First-principles data

compound	space group	case	method	calculated smallest direct gap [eV]
Mg₃CdSe₄	R3̄m	-	DFT-r2SCAN	1.990
NaNCO	R3m	under 2.5 GPa	HSE06@PBE	6.237
chalcopyrite ZnSiN₂	-	under 3 GPa	SCAN	3.952
LiYRhBi	F4̄3m	-	TM	0.471